DFT results

compound  symmetry  case  functional  remark  result
CuIrWTi  P4mm  -  RPBE  -  density of states within about 0.2 eV of the Fermi energy 0.799 states/eV per atom; mean Fermi velocity ⟨vF⟩ 2.157 10⁵ m/s
PdLi  P-6m2  -  r²SCAN  -  density of states within about 0.2 eV of the Fermi energy 0.283 states/eV per atom; mean Fermi velocity ⟨vF⟩ 8.044 10⁵ m/s
NiAsSe3  C2/m  +1.5% shear strain between [100] and [010]  rev-vdW-DF2  -  density of states within about 0.2 eV of the Fermi energy 0.597 states/eV per atom; strain energy Es 0.122 meV atom⁻¹; shearing stress (τ) 0.115 GPa
MnAgO2  Cmcm  -  GGA-PBEsol  doubtful  density of states within about 0.2 eV of the Fermi energy 0.217 states/eV per atom; spin polarisation near the Fermi level 40.84 %